δ-Er2S3 (P21/m) by HSE06 (remark: 4f levels left out) -> computed energy gap 2.3 eV; vs experimental value: band gap 2.58 eV (monoclinic, single crystal)
triclinic KAg2SbS3 (No. 2) by LDA -> computed energy gap 1.4 eV